DFT-r2SCAN gives an In atom (bonded to 5 O; 2.31 Å from the defect) at an O vacancy (charge 0; the missing O was bonded to 4 In; nearest metals In at 1.8 Å, In at 2.2 Å, In at 2.3 Å, In at 2.4 Å and Ga at 3.6 Å) in amorphous indium gallium oxide with an atomic In:Ga ratio of 3:1 (remark: not checked against measurements; a learned potential made the glass; with the core hole its sign may differ) an initial-state In 1s binding-energy shift (relative to its element's mean in the defect-free film) of 0.26 eV and an initial-state In 1s binding-energy shift (relative to the same atom without the defect) of -0.14 eV.

DFT-r2SCAN predicts that an In atom (bonded to 6 O; 3.63 Å from the defect) at interstitial H (charge -1; as H on metal; nearest metals Ga at 1.7 Å, In at 1.9 Å, Zn at 2.2 Å, Ga at 3.0 Å and In at 3.4 Å) in In-Ga-Zn oxide (amorphous, 3:1:2 metal atomic ratio) (remark: not checked against measurements; a learned potential made the glass; the structure isn't a minimum in HSE06; usually not the lowest form at this charge; without the cell's charged background, about 0.2 eV higher per unit of positive charge; with the core hole its sign may differ) has an initial-state In 1s binding-energy shift (relative to its element's mean in the defect-free film) of 0.04 eV and an initial-state In 1s binding-energy shift (relative to the same atom without the defect) of -0.01 eV.